DFT results

We ran DFT-PBE on titanium vanadium oxide (TiVO$_4$) in I$\bar{4}$m2, No. 119 and found that its a-axis length is 3.771 Å, its unit cell dimension c is 9.576 Å, its ρ is 3.970 g/cm³, its mean distance to the closest neighbouring atom is 1.929 Å and its minimum nearest-neighbour distance is 1.922 Å. When the point defect $\mathrm{O_{i}}^{0}$ in Mg$_6$SbAs$_3$ in Cm, No. 8 (30-site supercell) is calculated with DFT-r2SCAN, the calculated largest spacing between adjacent energy levels near the Fermi level is 1.003 eV and the calculated gap between the highest occupied and lowest unoccupied levels is 1.003 eV.